{"compound": "orthorhombic BaSrCd₂S₄", "space_group": "Pmc2₁", "method": "DFT-r2SCAN", "magnetic moment [μB/atom]": 0.0}
{"compound": "LaCuSi3", "space_group": "I4mm", "method": "DFT-r2SCAN", "volume [Å³/atom]": 18}